Simulation summary

At the ωB97M-V/SMD//B3LYP-D4 level, the second transition state in the aqueous oxidation of the Ga-P bond of Ga(OH)2(H2O)-PH2 (a cluster model of GaP) by H2O2 (2 further explicit waters, etchant at 1 mol/L, multistep oxidation; at this point: 2 H transfers) shows a WBI(Ga–P_leaving) of 0.76, an intrinsic atomic orbital (IAO) charge on the Ga center of 1.15 e and an IAO charge on the leaving P of -0.01 e.
At the ωB97M-V/SMD//B3LYP-D4 level, the third transition state of the Ga-P cleavage reaction in the aqueous etching of GaP by H3PO4 (modeled with the Ga(OH)2(H2O)-PH2 cluster) (1 further explicit water, etchant at 1 mol/L, a path on which the metal first binds the new group; at this point: Ga-P breaks) shows a WBI(Ga–P_leaving) of 0.17, an intrinsic atomic orbital (IAO) charge on the Ga center of 1.34 e and an IAO charge on the leaving P of 0.11 e.
According to ωB97M-V/SMD//B3LYP-D4, transition state 2 for aqueous-phase rupture of the Ga–P bond by H₂O in a Ga(OH)2(H2O)-PH2 cluster representing GaP (6 further explicit waters, in pure water, hydrolysis; at this point: Ga-P breaks) has a WBI(Ga–P_leaving) of 0.26 and an IAO charge on the leaving P of 0.15 e.